r²SCAN+rVV10 gives Bi1 Hf1 In1 Se1 (space group No. 156) an average volume per atom of 26.3 Å^3/atom.